{"compound": "Sn7Si5", "space_group": "C2", "method": "optB88-vdW", "energy of formation [eV/atom]": 0.13}
{"compound": "Li3Ag", "space_group": "P63/mmc", "method": "GGA-PBE", "energy of formation [eV/atom]": -0.16}